Computed values

Task: estimate the r2SCAN+rVV10 result for Ge2SbAs3 (Pmc21, #26).
Answer: bulk modulus 28 GPa

Q: What does r2SCAN, for the best-conducting or the mean polarisation give for Mo2C8O2NCl2F2 (Amm2, #38)?
A: The energy of the lowest plasmon for the best-conducting or the mean polarisation is 2.54 eV.

Q: What does r2SCAN+U give for Ta6CoZnCu8O24 (R-3, #148)?
A: The density is 8.07 g/cm³ and the energy above competing phases is 76 meV/atom.

Task: estimate the rev-vdW-DF2 result for CaO2 (Cmce).
Answer: density 3.17 g/cm³ and energy above competing phases 33 meV/atom
As measured, CaO2 (I4/mmm) has a density of 3.23 g/cm³.

Q: What does strained cells' stresses (r2SCAN+rVV10) give for B-V2O5 (temperature: 900, carriers: electrons, doping: 19)?
A: The longitudinal modulus, as AMSET was given it is 237 GPa.

Task: estimate the r2SCAN+rVV10, from the optical spectrum result for PbLuMn2Te8 (P3m1).
Answer: plasma energy of the free electrons 1.36 eV

Task: estimate the r²SCAN result for V3Zn3Na4O12Cl (P-43n, #218).
Answer: density 2.82 g/cm³, energy above competing phases -1 meV/atom and cohesive energy 4.77 eV/atom

Task: estimate the rev-vdW-DF2 result for GaAsS3 (Cmc21, #36).
Answer: volume 21.8 Å³ per atom

Task: estimate the PBEsol result for NbGe (Pnma, #62).
Answer: density 8.38 g/cm³, energy above competing phases 182 meV/atom and states at Fermi level 0.93 per eV per atom

Task: estimate the r2SCAN+rVV10 with independent particles and HSE06's gap result for AlZn3LiO8H8Br4Cl2 (P1, #1).
Answer: spread of the onset of absorption between polarisations 2.64 eV, electronic permittivity by independent particles 3.92 and limiting solar efficiency of a film 500 nm thick 2.7 %

Q: What does r2SCAN+rVV10 give for Zn3MgSb4 (Pc, #7) (temperature: 300)?
A: The lattice thermal conductivity along c at 300 K by the Boltzmann equation in r2SCAN is 1.72 W/(m K).

Task: estimate the r2SCAN+rVV10 result for GaNaSb2 (P-421m, #113).
Answer: formation energy -0.27 eV per atom

Q: What does r²SCAN give for Mo3Te3I (R-3)?
A: The net magnetic moment is 0.00 μB per atom.

Q: What does Boltzmann equation in the hybrid HSE06 give for Hg2Ga4GeSiP8 (P2)?
A: The share of the lattice thermal conductivity that is tunnelling between modes at 300 K by the Boltzmann equation in HSE06 is 1.18 %, the ratio of the best direction's lattice thermal conductivity to the worst's at 300 K by the Boltzmann equation in HSE06 is 1.40, the lattice thermal conductivity in its worst direction at 300 K by the Boltzmann equation in HSE06 is 6.83 W/(m K), the mean width of the phonons, as a share of their frequency, at 300 K by the Boltzmann equation in HSE06 is 0.65 %, the mean lattice thermal conductivity at 300 K by the Boltzmann equation in HSE06 is 8.50 W/(m K) and the mean lattice thermal conductivity in HSE06 at 300 K in grains of 50 nm is 3 W/(m K).

Task: estimate the r2SCAN+rVV10 result for CuRbTeS3 (P21/c, #14).
Answer: change of the mean refractive index with pressure 69.60 10⁻³ per GPa, largest stress-optic coefficient 32.6 per TPa, largest acousto-optic figure of merit for longitudinal sound 245.08 10⁻¹⁵ s³/kg and largest Brillouin figure n⁷p²/ρv 5373.6 10⁻⁹ m² s/kg

Task: estimate the HSE06 result for AlGaN2 (P3m1, #156).
Answer: theoretical least direct gap 4.20 eV and theoretical band gap with spin-orbit coupling 4.19 eV